Calculated properties

| Compound | Symmetry | Functional | Remark | Net magnetic moment [μB per atom] |
|---|---|---|---|---|
| Hf2O | Pnnm | DFT (r2SCAN) | - | 0.00 |
| BaNi2Ge | Pnma | DFT (r2SCAN) | - | 0.00 |
| Zn2Si5O12 | P1 | DFT (r2SCAN) | - | 0.00 |
| GdIr4B4 | P42/n | DFT (r2SCAN) | the magnetic order is undecided | 0.00 |
| CaHgGa | P-6m2 | DFT (r2SCAN) | - | 0.00 |
| Li2IBr | P3m1 | r²SCAN+D4 | - | 0.00 |
| HgRb₂O₂ | R3̄m | DFT (r2SCAN) | - | 0.00 |
| Rb2CuVS4 | Fddd | r²SCAN+rVV10 | - | 0.00 |